Computed values

crystal, symmetry, case, method, result
AlGa5N6, R3, -2.4% (0001) biaxial strain, PET-OMat-S (machine-learned potential), strain energy 18.13 meV/atom; mean in-plane normal stress in the tension-positive convention -10.84 GPa
Ba2CaWO6, I4/m, -4.5% biaxial strain in the (110) plane, vdW-DF, strain energy 53.38 meV/atom; mean in-plane normal stress in the tension-positive convention -13.08 GPa
lanthanum yttriate, P3m1, +3% (0001) biaxial strain, DFT-PBEsol, strain energy 19.42 meV/atom; mean in-plane normal stress in the tension-positive convention 6.921 GPa
HgCdSTe, P3m1, -1% (0001) biaxial strain, DFT-PBEsol, strain energy 1.574 meV/atom; mean in-plane normal stress in the tension-positive convention -0.787 GPa
tetradymite-type Sb2SeTe2, -, +1.5% (0001) biaxial strain, PBE+D3(BJ), strain energy 3.111 meV/atom; mean in-plane normal stress in the tension-positive convention 1.117 GPa
NiCoFe2, P-6m2, +1% (11-20) biaxial strain, MEAM (force field), strain energy 2.181 meV/atom; mean in-plane normal stress in the tension-positive convention 3.049 GPa
half-Heusler PtTiGe, F-43m, +1% (111) biaxial strain, PET-MAD-S 1.6 (machine-learned potential), strain energy 3.239 meV/atom; mean in-plane normal stress in the tension-positive convention 2.864 GPa
Ti2V2Si3Pd, Pm, +1% uniaxial strain along [001], MACE-MPA-0 (machine-learned potential), strain energy 0.374 meV/atom; uniaxial stress (tension positive) 0.823 GPa